DFT results

[HSE06 ΔSCF on r2SCAN+rVV10 geometries] (0001)-oriented β-Si3N4 with surface concentrations of 6.0 × 10¹⁴ NH2/cm² and 6.0 × 10¹⁴ NH/cm², C atom (in a molecule with no bond to the surface; bonded to 2 H and 2 C; one of 2 alike) of intact adsorbed BuOH, surface coverage 0.67 nm⁻² (remark: its lab check passed, but had no case like this): C 1s BE (vs. E_vac of the adsorbate-free surface, one-point calibration to experiment) = 289.25 eV
[PBEsol ΔSCF on r2SCAN+rVV10 geometries] hydroxyl-covered monoclinic ZrO2(001) with a bridging OH density of 7.5 × 10¹⁴ cm⁻², C atom (in C9H17N2Zr; bonded to H, 2 C and Zr; one of 5 alike) of the adsorbed product of the step O-H* + ZrCp(NMe2)3 → O-Zr(C5H5)(NMe2)2* + HNMe2, surface coverage 0.93 nm⁻² (remark: its lab check passed, but had no case like this; the product may have lower forms): C 1s BE (vs. E_vac of the adsorbate-free surface, one-point calibration to experiment) = 289.54 eV
[PBEsol ΔSCF on r2SCAN+rVV10 geometries] (101) face of alpha-cristobalite SiO2 carrying 4.9 hydroxyls per square nanometre as single silanols, C atom (in C8H17FeN2; bonded to 3 H and C; C-C 1.50 Å) of the adsorbed product of the step O-H* + Fe(iPr-amd)2 → O-Fe(iPr-amd)* + HiPr-amd (iPr-amd = N,N'-diisopropylacetamidinato), surface coverage 0.61 nm⁻² (remark: its lab check passed, but had no case like this; the product may have lower forms; less sure, as electrons probably drifted into a level that the hole pulls down): C 1s BE (vs. E_vac of the adsorbate-free surface, one-point calibration to experiment) = 290.75 eV
[r2SCAN ΔSCF on r2SCAN+rVV10 geometries] HfO2 (amorphous, 6.7 surface OH per nm²), C atom (bonded to 3 H and O; one of 4 alike) of intact adsorbed Ti(OMe)4, surface coverage 0.84 nm⁻² (remark: its lab check passed, but had no case like this; one small patch, and a learned potential made the glass; a bond of the surface opens): C 1s BE (vs. E_vac of the adsorbate-free surface, one-point calibration to experiment) = 290.62 eV
[HSE06 ΔSCF on r2SCAN+rVV10 geometries] Si(100)(2×1) with 0.5 ML OH and 0.5 ML H paired on each dimer, with OH confined to one side of the row, C atom (in C6H18N3Sn; bonded to 3 H and N; one of 6 alike) of the adsorbed product of the step O-H* + Sn(NMe2)4 → O-Sn(NMe2)3* + HNMe2, surface coverage 0.85 nm⁻² (remark: its lab check passed, but had no case like this; the surface is metastable, as it has a lower form; the product may have lower forms): C 1s BE (vs. E_vac of the adsorbate-free surface, one-point calibration to experiment) = 290.67 eV
[r2SCAN ΔSCF on r2SCAN+rVV10 geometries] Al2O3(1-102) (α phase, hydroxylated, terminal OH: 4.1 nm⁻², bridging OH: 4.1 nm⁻²), C atom (bonded to 3 H and C; 1.6 Å above the adsorbate-free surface's top heavy atom) of intact adsorbed acetylacetone (enol), surface coverage 0.82 nm⁻² (remark: at best metastable, as a reacted form is lower): C 1s BE (vs. E_vac of the adsorbate-free surface, one-point calibration to experiment) = 290.17 eV
[HSE06 ΔSCF on r2SCAN+rVV10 geometries] AlN(0001), with three F for every four top Al atoms, C atom (in C2H5Zn; bonded to 3 H and C) of reacted ZnEt2 (split into C2H5Zn (on F) and C2H5 (on Al)), coverage 1.00 per nm² (remark: its lab check passed, but had no case like this; the slab has an unscreened polarization field; the slab's own field lowers the top's lines by roughly 0.55 eV against the substrate's; other products may be lower): C 1s BE (vs. E_vac of the adsorbate-free surface, one-point calibration to experiment) = 289.39 eV
[RPBE ΔSCF on r2SCAN+rVV10 geometries] Cu(111) (clean surface), C atom (in CO; bonded to O, and to 3 Cu of the surface; one of 2 alike) of the adsorbed product of the step W(CO)5* → W(CO)4* + CO* (earlier: W(CO)6 dissociates at its bond to CO), surface coverage 1.14 nm⁻² (remark: its lab check passed, but had no case like this; the product may have lower forms): C 1s BE (vs. E_F, one-point calibration to experiment) = 285.53 eV
[RPBE ΔSCF on r2SCAN+rVV10 geometries] Ru(0001) with one hcp-bound O atom per four top-layer Ru atoms (2×2 periodicity), C atom (in C2H5; bonded to 2 H and C, and to 2 Ru of the surface) of reacted ZnEt2 (split into C2H5Zn (on Ru) and C2H5 (on Ru)), surface coverage 0.57 nm⁻² (remark: its lab check passed, but had no case like this; other products may be lower): C 1s BE (vs. E_F, one-point calibration to experiment) = 283.84 eV